| Compound | Space group | Method | Result |
|---|---|---|---|
| La5Mg4Zn | P4/mmm | r2SCAN | states at the Fermi level per eV per atom of its element (La 5d) 1.29; states at the Fermi level per eV per atom of its element (La 4f) 0.11; states at the Fermi level per eV per atom of its element (Zn 3d) 0.014 |
| monoclinic ScCa2NaTe4 | No. 10 | r2SCAN+rVV10 | quadrupole coupling size (Sc) 9.99 MHz; highest NQR line (Sc) 2.14 MHz |
| tetragonal Pd5NbAs | No. 123 | r2SCAN | site moments (Nb) 0.33 μB |
| orthorhombic BaLiRb2Br5 | No. 36 | r2SCAN with spin–orbit coupling | valence spin splitting 0.00 meV; valence spin splitting coefficient α 0.10 eV Å; conduction spin splitting 0.00 meV |
| Sc4Pt2CuAu | R-3m | r2SCAN | electrons per atom (filled shells, Sc 3d) 1.9; band centre from the Fermi level (filled shells, Sc 3d) -2.61 eV; electrons per atom (filled shells, Pt 5d) 9.0; band centre from the Fermi level (filled shells, Pt 5d) -3.80 eV; electrons per atom (filled shells, Cu 3d) 9.7; band centre from the Fermi level (filled shells, Cu 3d) -3.23 eV |
| hexagonal Ni12Mg2Si7 | No. 174 | r2SCAN | interband ε2 (3 eV) 10; interband ε2 (5 eV) 8.5 |
| orthorhombic Zn2Au3La | No. 63 | r2SCAN | theoretical band gap with spin-orbit coupling 0.00 eV |
| orthorhombic SnBa3I8 | No. 21 | r2SCAN+rVV10 | field gradient Vzz (Sn) -0.73 ×10²¹ V/m²; field gradient's asymmetry (Sn) 0.05 |